DFT results

## bare Mo(110), surface Mo atom (bonded to 10 Mo, and to Ge of the adsorbate; level with the adsorbate-free surface's top heavy atom) beside reacted GeCl4 (split into Ge (on Mo) and 4 × Cl (on Mo)), coverage 0.89 per nm²
r2SCAN ΔSCF on r2SCAN+rVV10 geometries results
remark: its lab check passed, but had no case like this; other products may be lower
EB(Mo 3d5/2) (EF = 0, calibrated to one experimental line): 227.63 eV
ΔBE(Mo 3d5/2) vs. the substrate peak: -0.27 eV
Mo 3d5/2 BE shift from the substrate line (initial-state part only): -0.25 eV
final-state contribution to the Mo 3d5/2 core-level shift relative to the substrate peak: -0.02 eV